formula & system & functional & remark & adsorption energy for molecular (undissociated) adsorption, negative if favorable [eV] \\
\hline
amorphous Al2O3 with 7.2 OH/nm² & MoO2Cl2 adsorbed on a full inhibitor layer of pinacolborane (bound by HBpin + H* → BC6H12O2* + H2; 2.7 per nm²), less one molecule per cell,, surface cell area 1.11 nm² & HSE06-D3(BJ)//r2SCAN+rVV10 & not checked against measurements; includes a rearrangement of the surface; one patch of a glass that a learned potential made; the slab has a lower form & -1.64 \\
pristine W(110) & tetrakis(dimethylamido)hafnium adsorbed on a full inhibitor layer of butyltrihydroxysilane (bound by Si(nBu)(OH)3 → SiC4H11O3* + ½ H2; 5.4 per nm²), less one molecule per cell,, surface cell area 1.48 nm² & optB88-vdW//r2SCAN+rVV10 & not checked against measurements; the reference layer relaxed to a lower form & -0.83 \\
bare TiN(100) & trimethylindium adsorbed on a full inhibitor layer of butanethiol (bound by BuSH → C4H9S* + ½ H2; 5.6 per nm²), less one molecule per cell,, 1.78 nm² cell & r2SCAN+rVV10 & not checked against measurements; its electronic state is in doubt; the reference layer relaxed to a lower form & -0.45 \\
methylated amorphous SiO2 (a model of SiOCH), with 2.8 Si-CH3 and 1.4 OH per nm² & Si(NCO)4 adsorbed on a full inhibitor layer of (dimethylamino)trimethylsilane (bound by SiMe3(NMe2) + H* → SiC3H9* + C2H7N; 0.7 per nm²), 1.45 nm² cell & optB88-vdW//r2SCAN+rVV10 & not checked against measurements; one patch of a glass that a learned potential made; the slab may have a lower form & -0.97 \\
pristine Ru(0001) & tris(acetylacetonato)rhodium adsorbed on a full inhibitor layer of aniline (bound by aniline → C6H6N* + ½ H2; 1.9 per nm²), surface cell area 1.57 nm² & rev-vdW-DF2//r2SCAN+rVV10 & not checked against measurements & -0.83 \\
(0001) facet of wurtzite-type ZnO bearing 5.6 bridging hydroxyl (OH) groups per square nanometer & MoO2Cl2 adsorbed on a full inhibitor layer of aniline (bound by aniline + OH* → C6H6N* + H2O; 4.9 per nm²), less one molecule per cell,, surface cell area 1.44 nm² & HSE06-D3(BJ)//r2SCAN+rVV10 & not checked against measurements; includes a rearrangement of the surface; the polar slab has an unscreened field & -0.82 \\
β-Si3N4(0001) with 6.0 Cl and 6.0 NH per nm² & MoF6 adsorbed, 1.50 nm² cell & rev-vdW-DF2//r2SCAN+rVV10 & not checked against measurements & -0.19 \\
amorphous HfO2 with 6.7 OH per nm² & octylphosphonic acid adsorbed, 2.39 nm² cell & r2SCAN+rVV10 & not checked against measurements; one patch of a glass that a learned potential made & -2.39 \\